First-principles data

PET-OMat-S (machine-learned potential) run on AlAuS₂ [I4/mcm, #140], lattice fixed to that of InAlS₂ (remark: without LO-TO splitting) finished: top zone-centre optical mode = 451 1/cm
PBEsol run on Ga2PN [P4/mmm] (remark: without LO-TO splitting) finished: top zone-centre optical mode = 389 1/cm